crystal, symmetry, case, theory, result
Hf2CN4, P-3m1, -, HSE06, theoretical energy band gap 3.5 eV
NbW3Mo2(010) slab, Imma, slab thickness = 9.5 Å, HSE06, DOS within ~0.2 eV of EF 0.602 states/eV per atom